Simulation summary

- diamond cubic Si in Fd-3m, Bi on Si's site next to S on Si's site, charge +1, C3v symmetry: PBEsol at r2SCAN's lattice average distance between the defect S and its 3 neighbouring Si atoms in a supercell of 64 lattice sites sampled at a single k-point 2.308 Å